Calculated properties

NO on amorphous HfO2 with fluorine at 6.7 per nm², associative (non-dissociative) adsorption at 0.84 nm⁻² by r²SCAN+rVV10 (remark: one small patch, and a learned potential made the glass; the surface is metastable, as it has a lower form) => deformation energy of the surface 0.05 eV, deformation energy of the adsorbate 0.01 eV, interaction energy of the deformed adsorbate and surface -0.62 eV, nonlocal dispersion term of the adsorption energy -0.11 eV, zero-point energy change on adsorption 0.04 eV, highest harmonic wavenumber of the adsorbate 2002 cm-1
SiMe3(NMe2) adsorbed on fluorinated α-Al2O3(1-102), with 8.2 terminal F and 8.2 bridging F per nm², associative (non-dissociative) adsorption at 0.82 nm⁻² by r²SCAN+rVV10 (remark: the surface is metastable, as it has a lower form; a bond of the surface opens) => deformation energy of the surface 2.47 eV, deformation energy of the adsorbate 0.44 eV, interaction energy of the deformed adsorbate and surface -5.18 eV, nonlocal dispersion term of the adsorption energy -0.40 eV